First-principles data

Compound & Symmetry & Functional & Remark & Result \\
\hline
MgHg3S4 & R3m & AM05 & doubtful: the gap is so narrow that the bands may be crossed or inverted & calculated band gap 0.1 eV \\
Rb2TeSeS4 & P1 & mTASK & - & calculated minimum direct band gap 2.082 eV \\